F on N's site next to Fe on Ga's site in wurtzite GaN [P63mc] (charge +1, spin 2, about Cs symmetry, nucleus: Ga with 4 N at 1.91 to 1.96 Å, 3.22 Å from the atom with the most spin, mean of 2 alike) was studied in HSE (remark: the isotropic part lacks core polarization), where its ⁶⁹Ga isotropic hyperfine coupling equals 15.3 MHz and its dipolar hyperfine coupling T(⁶⁹Ga) (A∥ = A_iso + 2T) equals 1.10 MHz. A defect pair of calcium substituting for gallium and nitrogen substituting for oxygen (CaGa–NO) in monoclinic Ga₂O₃ (charge +3, spin 1/2, on the O site with 3 Ga at a mean 1.91 Å and the Ga site with 6 O at a mean 2.00 Å, about C1 symmetry, nucleus: Ga with 4 O at 1.78 to 2.02 Å, 2.76 Å from the atom with the most spin) was studied in PBEsol on HSE06 geometries (remark: the isotropic part lacks core polarization), where its ⁶⁹Ga isotropic hyperfine coupling equals 68.9 MHz and its dipolar hyperfine coupling T(⁶⁹Ga) (A∥ = A_iso + 2T) equals 6.80 MHz. A defect pair of sulfur substituting for arsenic and a gallium vacancy defect (SAs–VGa) in cubic GaAs (charge -1, spin 1/2, about Cs symmetry, nucleus: Ga with 4 As at 2.43 to 2.48 Å, 2.43 Å from the atom with the most spin, mean of 2 alike) was studied in r2SCAN on HSE06 geometries (remark: rough, as it's sensitive to the k-mesh; the isotropic part lacks core polarization; in a test radical the isotropic part was over 25% off the all-electron value), where its ⁶⁹Ga isotropic hyperfine coupling equals -24.9 MHz and its dipolar hyperfine coupling T(⁶⁹Ga) (A∥ = A_iso + 2T) equals 1.89 MHz.